DFT results

DFT-HSE06 predicts that neutral interstitial O (O_i) in Ca3Cu2O5 in #71 (50-atom supercell, referenced to the pure elements) (remark: doubtful: it includes the strain energy of another functional's geometry) has a formation enthalpy of 1.36 eV.
DFT-HSE06 gives the (11-20) surface of MgCuP in P63mc (11.8 Å film) an ionization energy of 4.02 eV.
r2SCAN+D3(BJ)-ATM gives a neutral vacant F site (Va_F) (site 1 of 2) in LiVF6 in #12 (32-atom supercell, referenced to the pure elements) a formation enthalpy of 3.03 eV.
r2SCAN+D3(BJ) gives a Cu substitutional on Si (Cu_Si) in 3C-silicon carbide (1/27 substitution) (remark: doubtful) an energy of substitution of 5.38 eV.
DFT-HSE06 gives a Se substitutional on S (Se_S) in CoAsS (cobalt arsenic sulfide) in #31 (1/8 substitution) an energy of substitution of 0.38 eV.
DFT-PBEsol gives neutral interstitial Y (Y_i) in Y3RhAl3Sn2 in #157 (27-atom supercell, referenced to the pure elements) (remark: doubtful: a label or description may not fit the structure that was computed) a formation enthalpy of 3.34 eV.
HISS predicts that neutral interstitial Zn (Zn_i) in Mg3Y3AgCuZn in #174 (27-atom supercell) (remark: doubtful: a label or description may not fit the structure that was computed) has a N(E) within ~0.4 eV of EF of 0.550 states/eV per atom.
PET-MAD-S 1.6 (machine-learned potential) predicts that Zn5SeTe4 in #8 has an E_form of -0.64 eV per atom.